Computed values

zinc indium tin oxide (ZnIn2SnO6) (Ibca), manganese at the zinc position by the study of a defect (r²SCAN, against HSE06's band edges) => defect's formation energy in mid-gap, under the growth that favours it -1.50 eV
TiCaGeO5 (C2/c) by HSE06 hybrid DFT => net magnetic moment 0.0 μB per atom
ZnFeGaO4 (Imma) by r2SCAN meta-GGA => bulk modulus 190 GPa
Ag16In8Al8TeSe31 (P1) by HSEsol => net magnetic moment 0.0 μB per atom
MgCrTiP3O12 (R3c) by r²SCAN+U => shear modulus 71 GPa, Young's modulus 182 GPa
Zr3CdN (Pm-3m) by r2SCAN meta-GGA => net magnetic moment 0.0 μB per atom
hafnium technetium oxide (Hf7TcO16) (Fm-3m) by r²SCAN0 => formation energy -3.5 eV per atom
barium indium telluride (BaIn2Te4) (Cccm), elements: In and Te by r2SCAN meta-GGA => energy of the cheapest swap of In and Te 3.63 eV
lithium cadmium gallium sulfide (LiCd2GaS4) (I-42m), neutral cadmium-site vacancy, in the cadmium-rich limit by r²SCAN+rVV10 => formation energy 4.3 eV
Fe-Ni-Al compound Fe2Ni5Al (I4/mmm), (114) surface plane, slab: large by learned potential, on a structure that it relaxed and DFT didn't => adsorption energy of Cl by a learned potential, on a structure that it relaxed and DFT didn't -1.68 eV, adsorption energy of OH by a learned potential, on a structure that it relaxed and DFT didn't -0.78 eV, adsorption energy of Cl less that of OH by a learned potential, on a structure that it relaxed and DFT didn't -0.895 eV
potassium sodium aluminum selenide (KNa3Al4Se6) (C2/m) by the study of doping limits (r²SCAN+rVV10, against HSE06's band edges) => n-type doping limit below the conduction-band bottom 0.81 eV, p-type doping limit above the valence-band top -0.23 eV
neodymium thulium sulfide (NdTm3S6) (P21/m) by HSE06 hybrid DFT (remark: 4f levels left out) => computed least direct gap 1.39 eV, computed band gap with spin-orbit coupling 1.37 eV